Nd2Fe15Al2 (R-3m, #166) by r2SCAN -> average partial charge on neodymium by Bader partitioning 1.41 e, average partial charge on iron by Bader partitioning -0.31 e, average partial charge on aluminum by Bader partitioning 0.89 e
HfCo5 (P6/mmm, #191) by r2SCAN -> average partial charge on hafnium by Bader partitioning 1.68 e, average partial charge on cobalt by Bader partitioning -0.34 e
Mg3Ir2Si3 (Pnma) by r2SCAN -> average partial charge on magnesium by Bader partitioning 1.61 e, average partial charge on iridium by Bader partitioning -3.09 e, average partial charge on silicon by Bader partitioning 0.45 e
Ba6Bi2NS (Fm-3m, #225) by r²SCAN+rVV10 -> average partial charge on barium by Bader partitioning 1.21 e, average partial charge on bismuth by Bader partitioning -1.94 e, average partial charge on nitrogen by Bader partitioning -1.90 e, average partial charge on sulfur by Bader partitioning -1.51 e
AgBiO2 (P21/m) by r²SCAN+rVV10 -> average partial charge on silver by Bader partitioning 0.53 e, average partial charge on bismuth by Bader partitioning 1.82 e, average partial charge on oxygen by Bader partitioning -1.18 e
RbV(HPO3)2 (Cmc21) by r²SCAN+U -> average partial charge on rubidium by Bader partitioning 0.90 e, average partial charge on vanadium by Bader partitioning 2.08 e, average partial charge on hydrogen by Bader partitioning -0.59 e, average partial charge on phosphorus by Bader partitioning 3.68 e, average partial charge on oxygen by Bader partitioning -1.53 e
molybdenum(III) metaphosphate (Cc, #9) by r²SCAN+U -> average partial charge on molybdenum by Bader partitioning 2.18 e, average partial charge on phosphorus by Bader partitioning 3.91 e, average partial charge on oxygen by Bader partitioning -1.54 e
Sr4RhNbO8 (Cmmm) by r2SCAN -> average partial charge on strontium by Bader partitioning 1.60 e, average partial charge on rhodium by Bader partitioning 1.40 e, average partial charge on niobium by Bader partitioning 2.77 e, average partial charge on oxygen by Bader partitioning -1.32 e
Sr2Pt3Al4Si (P-4m2, #115) by r2SCAN -> average partial charge on strontium by Bader partitioning 1.39 e, average partial charge on platinum by Bader partitioning -2.80 e, average partial charge on aluminum by Bader partitioning 1.74 e, average partial charge on silicon by Bader partitioning -1.36 e
Sc2NbC2 (R-3m, #166) by r2SCAN -> average partial charge on scandium by Bader partitioning 1.18 e, average partial charge on niobium by Bader partitioning 1.86 e, average partial charge on carbon by Bader partitioning -2.05 e
SrCu3O4 (Pm-3n, #223) by r²SCAN+U -> average partial charge on strontium by Bader partitioning 1.57 e, average partial charge on copper by Bader partitioning 1.03 e, average partial charge on oxygen by Bader partitioning -1.17 e
Ti6Fe5Ga (Immm, #71) by r2SCAN -> average partial charge on titanium by Bader partitioning 1.20 e, average partial charge on iron by Bader partitioning -1.21 e, average partial charge on gallium by Bader partitioning -1.15 e
TaPd7Pt4 (P-1, #2) by r2SCAN -> average partial charge on tantalum by Bader partitioning 1.78 e, average partial charge on palladium by Bader partitioning -0.07 e, average partial charge on platinum by Bader partitioning -0.31 e
HfNbFe2 (Fm-3m, #225) by r2SCAN -> average partial charge on hafnium by Bader partitioning 1.30 e, average partial charge on niobium by Bader partitioning 0.66 e, average partial charge on iron by Bader partitioning -0.98 e
V4O5(AsO4)2 (P1, #1) by r2SCAN -> average partial charge on vanadium by Bader partitioning 2.19 e, average partial charge on arsenic by Bader partitioning 2.86 e, average partial charge on oxygen by Bader partitioning -1.11 e
YMg5 (P6/mmm) by r2SCAN -> average partial charge on yttrium by Bader partitioning 1.30 e, average partial charge on magnesium by Bader partitioning 0.72 e
Ca2Zn3Al (Cm, #8) by r2SCAN -> average partial charge on calcium by Bader partitioning 1.35 e, average partial charge on zinc by Bader partitioning -0.87 e, average partial charge on aluminum by Bader partitioning -0.08 e
KNaMoBr6 (P-31c, #163) by r²SCAN+U+rVV10 -> average partial charge on potassium by Bader partitioning 0.85 e, average partial charge on sodium by Bader partitioning 0.87 e, average partial charge on molybdenum by Bader partitioning 1.76 e, average partial charge on bromine by Bader partitioning -0.58 e
YAuO (P4/nmm, #129) by r2SCAN -> average partial charge on yttrium by Bader partitioning 2.12 e, average partial charge on gold by Bader partitioning -0.70 e, average partial charge on oxygen by Bader partitioning -1.42 e
CsPO2S (P21/c, #14) by r2SCAN -> average partial charge on cesium by Bader partitioning 0.89 e, average partial charge on phosphorus by Bader partitioning 3.38 e, average partial charge on oxygen by Bader partitioning -1.58 e, average partial charge on sulfur by Bader partitioning -1.11 e
Ti6CuZn5 (Cmmm, #65) by r2SCAN -> average partial charge on titanium by Bader partitioning 1.13 e, average partial charge on copper by Bader partitioning -1.22 e, average partial charge on zinc by Bader partitioning -1.11 e
Fe4Pt5Cu (P4/mmm, #123) by r2SCAN -> average partial charge on iron by Bader partitioning 0.80 e, average partial charge on platinum by Bader partitioning -0.71 e, average partial charge on copper by Bader partitioning 0.36 e
half-Heusler NbCoSb (F-43m) by r2SCAN -> average partial charge on niobium by Bader partitioning 1.09 e, average partial charge on cobalt by Bader partitioning -0.70 e, average partial charge on antimony by Bader partitioning -0.39 e
KSb2(PO4)(SO4)2 (P-1, #2) by r2SCAN -> average partial charge on potassium by Bader partitioning 0.91 e, average partial charge on antimony by Bader partitioning 2.16 e, average partial charge on phosphorus by Bader partitioning 3.91 e, average partial charge on sulfur by Bader partitioning 4.05 e, average partial charge on oxygen by Bader partitioning -1.44 e